Computed values

crystal, system, theory, remark, result
elementary step NH2* → NH* + H* on NH-precovered Mo(110) (12.5 NH/nm²), slab cell with a surface area of 1.12 nm², harmonic transition-state theory on r2SCAN+rVV10//rev-vdW-DF2, "the same calculation in rev-vdW-DF2 missed its lab check on clean surfaces' barriers; the barrier may be too high, as the path starts above the reactants' lowest state", log10 k_f(200 °C) in s⁻¹ 3.2; log10 k_f(300 °C) in s⁻¹ 4.9; log10 k_f(400 °C) in s⁻¹ 6.2
reaction Ru(acac)* + O* → Ru* + CH3C(O)2CHC(CH3)O* on Ru(0001), acac: acetylacetonate, harmonic transition-state theory on optB88-vdW//rev-vdW-DF2, "the same calculation in rev-vdW-DF2 missed its lab check on barriers; the saddle is only one stage's, and another may be higher; DFT didn't follow the whole path", "log10 of the forward rate constant in s⁻¹ at 200 °C, per site at unit coverages -7.2; log10 of the forward rate constant in s⁻¹ at 300 °C, per site at unit coverages -4.0; log10 of the forward rate constant in s⁻¹ at 400 °C, per site at unit coverages -1.8; log10(k_rev/s⁻¹) at 300 °C, per site at unit coverages 7.3"
the reaction CH3* → CH2* + H* on Al/Ir-terminated IrAl(110), -, harmonic transition-state theory on rev-vdW-DF2, this method missed its lab check on barriers, "log10 k_f(200 °C) in s⁻¹ 8.1; log10 k_f(300 °C) in s⁻¹ 8.8; log10 k_f(400 °C) in s⁻¹ 9.3; log10(k_rev/s⁻¹) at 300 °C, per site at unit coverages 8.0"
the reaction HBr* → Br* + H* on Si-terminated tetragonal MoSi2(112), -, harmonic transition-state theory on r2SCAN+rVV10//rev-vdW-DF2, the same calculation in rev-vdW-DF2 missed its lab check on barriers, "log10 k_f(200 °C) in s⁻¹ 11.8; log10 k_f(300 °C) in s⁻¹ 11.8; log10 k_f(400 °C) in s⁻¹ 11.8; log10(k_rev/s⁻¹) at 300 °C, per site at unit coverages -4.5; log10 of the reactive sticking coefficient at 300 °C -0.3"
Al(CH3)I* → Al(CH3)* + I* on the Al-terminated θ-CuAl2(001) surface, -, harmonic transition-state theory on rev-vdW-DF2, this method missed its lab check on barriers, "log10 k_f(200 °C) in s⁻¹ 9.8; log10 k_f(300 °C) in s⁻¹ 10.4; log10 k_f(400 °C) in s⁻¹ 10.8; log10(k_rev/s⁻¹) at 300 °C, per site at unit coverages 11.3"
elementary step CCHCHCHCHC* → 2CHCHC* on the Ir(111) surface, -, harmonic transition-state theory on RPBE//rev-vdW-DF2, -, "log10 k_f(200 °C) in s⁻¹ -3.2; log10 k_f(300 °C) in s⁻¹ -0.2; log10 k_f(400 °C) in s⁻¹ 1.9; log10(k_rev/s⁻¹) at 300 °C, per site at unit coverages 3.4"
the reaction Al(CH3)* + H* → Al* + CH4* on W(110), -, harmonic transition-state theory on rev-vdW-DF2, this method missed its lab check on barriers, "log10 of the forward rate constant in s⁻¹ at 200 °C, per site at unit coverages -7.9; log10 of the forward rate constant in s⁻¹ at 300 °C, per site at unit coverages -4.2; log10 of the forward rate constant in s⁻¹ at 400 °C, per site at unit coverages -1.7; log10(k_rev/s⁻¹) at 300 °C, per site at unit coverages 1.8"
CoHCl + H → CoCl + H2 reaction with all species adsorbed on Al/Co-terminated CoAl(110), -, harmonic transition-state theory on optB88-vdW//rev-vdW-DF2, "the same calculation in rev-vdW-DF2 missed its lab check on barriers; the program warned about an electronic state; only an estimate, as no saddle converged", "log10 of the forward rate constant in s⁻¹ at 200 °C, per site at unit coverages 0.7; log10 of the forward rate constant in s⁻¹ at 300 °C, per site at unit coverages 2.8; log10 of the forward rate constant in s⁻¹ at 400 °C, per site at unit coverages 4.3; log10(k_rev/s⁻¹) at 300 °C, per site at unit coverages 8.6"